DFT results

At the DFT-r2SCAN level, Ca4Ru4BC3 (space group I4mm, tetragonal) shows a volume of 19.3 Å3/atom.
According to r2SCAN+D3(BJ), the (110) surface of Mg4La2PtAg (space group Amm2, orthorhombic) (d_slab = 9.7 Å) has a surface formation energy of 1.37 J/m2.
According to DFT (LDA), a (110)-cut slab of Rh4Pt5 (film thickness ~12 Å, {100}-oriented with respect to the parent cubic axes, Pd in place of the outermost Pt) has a calculated Eg of 0.00 eV.
At the SOGGA level, the (001) surface of SrIrSi (space group P213, cubic) (d_slab = 6.4 Å) shows a work function Φ of 3.37 eV.